Calculated properties

We ran DD-PBE0 on HSE06 geometries on Cd_Ga–Cd_Ga in gallium mononitride (GaN) (charge +1, spin 3/2, about C1 symmetry, nucleus: Cd with 4 N at 2.12 to 2.23 Å, part of the defect, 2.17 Å from the atom with the most spin) and found that its net spin on the atom (in its Voronoi cell) is 0.066 electrons.

We ran DD-PBE0 on HSE06 geometries on Pd on Ga's site in zinc-blende GaP in F-43m (charge 0, spin 3/2, about Td symmetry, nucleus: P with 1 Pd at 2.36 Å and 3 Ga at 2.36 Å, 2.36 Å from the atom with the most spin, mean of 4 alike) (remark: the ground state is unsure) and found that its net spin on the atom (in its Voronoi cell) is 0.304 electrons.

When Au_Ga in gallium monoarsenide (GaAs) (charge +1, spin 3/2, about C3v symmetry, nucleus: Ga with 4 As at 2.45 to 2.47 Å, 4.04 Å from the atom with the most spin, mean of 3 alike) is calculated with DD-PBE0 on HSE06 geometries (remark: the ground state is unsure), the net spin on the atom (in its Voronoi cell) is 0.020 electrons.

When Au_Si–Sn_Si in elemental silicon (Si) (charge 0, spin 1/2, about Cs symmetry, nucleus: Si with 4 Si at 2.35 to 2.37 Å, 2.36 Å from the atom with the most spin, mean of 2 alike) is calculated with PBEsol on HSE06 geometries, the net spin on the atom (in its Voronoi cell) is 0.036 electrons.

When Sn_Ge–V_Si in zinc-blende SiGe in F-43m (an ordered alloy, charge 0, spin 1, about C3v symmetry, nucleus: Si with 4 Ge at 2.39 to 2.41 Å, 2.4 Å from the atom with the most spin, mean of 6 alike) is calculated with PBEsol on HSE06 geometries (remark: the ground state is unsure; probably depends on the cell's size), the net spin on the atom (in its Voronoi cell) is 0.037 electrons.

When F on O's site next to Y on Zr's site in monoclinic ZrO2 in P21/c (charge +1, spin 1/2, on the O site with 3 Zr at a mean 2.09 Å, about C1 symmetry, nucleus: Y with 6 O at 2.17 to 2.40 Å and 1 F at 2.23 Å, part of the defect, 2.4 Å from the atom with the most spin) is calculated with DFT-HSE06, the net spin on the atom (in its Voronoi cell) is -0.001 electrons, the net s spin on the atom (in its PAW sphere) is -0.001 electrons, the net d spin on the atom (in its PAW sphere) is -0.002 electrons and the net f spin on the atom (in its PAW sphere) is 0.001 electrons.

When Pt_In in indium monophosphide (InP) (charge +1, spin 1, about Cs symmetry, nucleus: In with 4 P at 2.55 to 2.60 Å, 4.13 Å from the atom with the most spin, mean of 2 alike) is calculated with DFT-HSE06 (remark: the ground state is unsure), the net spin on the atom (in its Voronoi cell) is 0.024 electrons, the net s spin on the atom (in its PAW sphere) is 0.004 electrons, the net p spin on the atom (in its PAW sphere) is 0.017 electrons and the net d spin on the atom (in its PAW sphere) is 0.007 electrons.

When Lu_Hf–Y_Hf in monoclinic hafnium(IV) oxide in P2_1/c (charge -1, spin 1/2, about C1 symmetry, nucleus: Hf with 7 O at 2.04 to 2.26 Å, 3.91 Å from the atom with the most spin) is calculated with r²SCAN on HSE06 geometries (remark: this charge is never the stable one), the net spin on the atom (in its Voronoi cell) is -0.001 electrons.

When Al_Si–Li_i in alpha-quartz silicon(IV) oxide (charge +1, spin 1/2, about C1 symmetry, nucleus: Si with 4 O at 1.60 to 1.64 Å, 3.85 Å from the atom with the most spin) is calculated with r²SCAN on HSE06 geometries (remark: HSE06, which gave the structure, may spread the hole too far), the net spin on the atom (in its Voronoi cell) is -0.002 electrons.

When Bi_Ge–C_Ge in germanium (Ge) (at the measured lattice, charge 0, spin 1/2, about C3v symmetry, nucleus: Ge with 3 Ge at 2.43 Å and 1 Bi at 2.72 Å, 4.47 Å from the atom with the most spin, mean of 3 alike) is calculated with r²SCAN on HSE06 geometries, the net spin on the atom (in its Voronoi cell) is 0.080 electrons.

We ran DD-PBE0 on HSE06 geometries on Y on La's site in hexagonal La2O3 in P-3m1 (charge +1, spin 1/2, about C1 symmetry, nucleus: La with 7 O at 2.33 to 2.80 Å, 2.8 Å from the atom with the most spin) and found that its net spin on the atom (in its Voronoi cell) is -0.005 electrons.

We ran DD-PBE0 on HSE06 geometries on V_O–V_O in zircon-type ZrSiO4 (charge -1, spin 1/2, about C2 symmetry, nucleus: Si with 3 O at 1.68 to 1.69 Å, 3.32 Å from the atom with the most spin, mean of 2 alike) (remark: this charge is never the stable one) and found that its net spin on the atom (in its Voronoi cell) is 0.010 electrons.

We ran r²SCAN on HSE06 geometries on B on N's site next to Si on B's site in h-BN in P63/mmc (at the measured lattice, charge 0, spin 1/2, about Cs symmetry, nucleus: N with 3 B at 1.43 to 1.46 Å, 2.54 Å from the atom with the most spin, mean of 2 alike) and found that its net spin on the atom (in its Voronoi cell) is 0.027 electrons.

When B_C–Cl_C in 4H-carborundum in P6_3mc (4H polytype, charge -1, spin 1/2, on the hexagonal site of C and the quasi-cubic site of C, about C1 symmetry, nucleus: Si with 3 C at 1.83 to 1.84 Å, 1 Cl at 2.45 Å and 3 Si at 2.64 to 2.65 Å, with the most spin) is calculated with PBEsol on HSE06 geometries, the net spin on the atom (in its Voronoi cell) is 0.270 electrons.

When Ir on Ti's site in tetragonal SrTiO3 in I4/mcm (charge +2, spin 3/2, about C1 symmetry, nucleus: Ir with 6 O at 1.89 to 1.92 Å, part of the defect and with the most spin) is calculated with r²SCAN on HSE06 geometries (remark: some of the distortion may be the host's own), the net spin on the atom (in its Voronoi cell) is 1.489 electrons.

When Zr_Al–V_Al in aluminium nitride (AlN) (charge -1, spin 1/2, about C1 symmetry, nucleus: Zr with 5 N at 1.93 to 2.52 Å, part of the defect, 4.27 Å from the atom with the most spin) is calculated with r²SCAN on HSE06 geometries, the net spin on the atom (in its Voronoi cell) is 0.001 electrons.

When Zn_Sn in rutile tin(IV) oxide (charge +2, spin 2, about C2v symmetry, nucleus: Sn with 6 O at 2.06 to 2.10 Å, 4.24 Å from the atom with the most spin, mean of 4 alike) is calculated with DD-PBE0 on HSE06 geometries (remark: a lower, rearranged state exists), the net spin on the atom (in its Voronoi cell) is 0.000 electrons.

When Se_N in β-trisilicon tetranitride (charge -2, spin 1/2, on the N site with 3 Si at a mean 1.74 Å, about C1 symmetry, nucleus: Si with 3 N at 1.78 to 1.81 Å and 1 Se at 2.33 Å, with the most spin) is calculated with DD-PBE0 on HSE06 geometries (remark: this charge is never the stable one), the net spin on the atom (in its Voronoi cell) is 0.348 electrons.

When Sb_Hf in hafnon (hafnium(IV) silicate) (charge 0, spin 1/2, about D2d symmetry, nucleus: Hf with 8 O at 2.11 to 2.27 Å, 3.63 Å from the atom with the most spin, mean of 4 alike) is calculated with DD-PBE0 on HSE06 geometries (remark: this charge is never the stable one), the net spin on the atom (in its Voronoi cell) is -0.001 electrons.

We ran r²SCAN on HSE06 geometries on F_O–F_O in α-quartz germanium(IV) oxide in P3_121 (charge +1, spin 1/2, about C1 symmetry, nucleus: Ge with 4 O at 1.73 to 1.74 Å, 3.39 Å from the atom with the most spin) (remark: this charge is never the stable one) and found that its net spin on the atom (in its Voronoi cell) is 0.018 electrons.

We ran r²SCAN on HSE06 geometries on O_C–O_C in cubic diamond (carbon) (charge -1, spin 1/2, about Cs symmetry, nucleus: C with 4 C at 1.53 to 1.55 Å, 2.35 Å from the atom with the most spin) and found that its net spin on the atom (in its Voronoi cell) is 0.026 electrons.

When Al on Y's site next to Ge on Y's site in cubic Y2O3 in Ia-3 (charge 0, spin 1/2, on the Y site with 6 O at a mean 2.28 Å and the Y site with 6 O at a mean 2.28 Å, about C1 symmetry, nucleus: Y with 6 O at 2.25 to 2.37 Å, 3.79 Å from the atom with the most spin) is calculated with PBEsol on HSE06 geometries (remark: this charge is never the stable one), the net spin on the atom (in its Voronoi cell) is 0.009 electrons.

When Cu on Zn's site next to Si on Zn's site in wurtzite ZnO in P63mc (charge +2, spin 1/2, about C1 symmetry, nucleus: Si with 4 O at 1.64 to 1.67 Å, part of the defect, 3.54 Å from the atom with the most spin) is calculated with DFT-HSE06, the net spin on the atom (in its Voronoi cell) is 0.000 electrons.

When C_N–C_N in sinoite (disilicon dinitride oxide) (charge 0, spin 1, about C1 symmetry, nucleus: Si with 1 O at 1.63 Å, 2 N at 1.72 to 1.73 Å and 1 C at 1.80 Å, 3.55 Å from the atom with the most spin) is calculated with r²SCAN on HSE06 geometries, the net spin on the atom (in its Voronoi cell) is 0.014 electrons.

When C_O–C_O in hafnium zirconate (HfZrO4) in Pc (polar orthorhombic phase, Hf and Zr in alternate (001) planes, charge -1, spin 1/2, on the O site with 2 Hf and 2 Zr at a mean 2.19 Å and the O site with 2 Hf and 2 Zr at a mean 2.19 Å, about C1 symmetry, nucleus: Hf with 6 O at 2.04 to 2.42 Å and 1 C at 2.56 Å, 2.56 Å from the atom with the most spin) is calculated with DFT-HSE06 (remark: this charge is never the stable one), the net spin on the atom (in its Voronoi cell) is 0.056 electrons, the net s spin on the atom (in its PAW sphere) is 0.001 electrons, the net p spin on the atom (in its PAW sphere) is 0.004 electrons and the net d spin on the atom (in its PAW sphere) is 0.039 electrons.